Calculations on a (11-20)-oriented wurtzite MgTe surface (outermost layer MgTe, subsurface MgTe, from the bulk band edges) with r2SCAN+rVV10 yield a conduction band minimum below the vacuum level of 2.99 eV.

With r²SCAN, we obtain for the (110) surface of MgF2 (Pbcn) (ending in F over Mg, from the bulk band edges) a conduction band minimum below the vacuum level of 0.90 eV.

Calculations on a (001)-oriented CaMoO4 surface (C2/m) (outermost layer 2 O, subsurface Ca, from the bulk band edges) with HSE yield a conduction band minimum below the vacuum level of 2.68 eV.

Calculations on the (001) face of Pb6O4(BO3)(NO3) (Pmmn) (outermost layer 2 O, subsurface N, from the bulk band edges) with HSE yield a conduction band minimum below the vacuum level of 2.95 eV.

Calculations on a (111)-oriented NiSi64 surface (P-43m) (outermost layer Ni, subsurface 16 Si, from the bulk band edges) with HSE yield a conduction band minimum below the vacuum level of 4.29 eV.

With r²SCAN, we obtain for a (001)-oriented Si2BP surface (I-42d) (outermost layer BP, subsurface 2 Si, from the bulk band edges) a conduction band minimum below the vacuum level of 4.69 eV.

Calculations on a (011)-oriented C5H10N7NaO2 surface (P-1) (outermost layer 2 H, subsurface HO, from the bulk band edges) with r2SCAN+rVV10 yield a conduction band minimum below the vacuum level of 1.41 eV.

With HSE, we obtain for the (100) surface of Ba4WN4Cl2 (P21/m) (ending in Ba over N, from the bulk band edges) a conduction band minimum below the vacuum level of 0.18 eV.

Calculations on the (100) surface of Cu3(AsO4)2 (P-1) (ending in half a plane of Cu over O, O, Cu, O and As, from the bulk band edges) with r²SCAN yield a conduction band minimum below the vacuum level of 5.53 eV.

Calculations on a (001)-oriented Mg3SeS2 surface (Immm) (outermost layer a half layer of MgSe, subsurface S, from the bulk band edges) with HSE yield a conduction band minimum below the vacuum level of 2.66 eV.

Calculations on a (001)-oriented LiYbO2 surface (I41/amd) (outermost layer O, subsurface LiYb, from the bulk band edges) with r²SCAN yield a conduction band minimum below the vacuum level of 3.15 eV.

With r²SCAN, we obtain for the (110) surface of La5Si3N9 (Cmce) (ending in half a plane of La4N4 over La, from the bulk band edges) a conduction band minimum below the vacuum level of 0.67 eV.

With HSE, we obtain for a (010)-oriented Pb2ZrTiO6 surface (Cm) (outermost layer a half layer of O, subsurface Pb2ZrTiO2, from the bulk band edges) a conduction band minimum below the vacuum level of 2.86 eV.

Calculations on a (11-20)-oriented Bi6WO12 surface (R-3) (outermost layer Bi, subsurface O and BiO, from the bulk band edges) with HSE yield a conduction band minimum below the vacuum level of 1.78 eV.

With r²SCAN, we obtain for a (201)-oriented ScSe2 surface (C2/m) (outermost layer Se, subsurface Se and Sc, from the bulk band edges) a conduction band minimum below the vacuum level of 5.48 eV.

With r2SCAN+rVV10, we obtain for a (110)-oriented MgZnSn2As4 surface (I-4) (outermost layer ZnSnAs2, subsurface As, from the bulk band edges) a conduction band minimum below the vacuum level of 4.69 eV.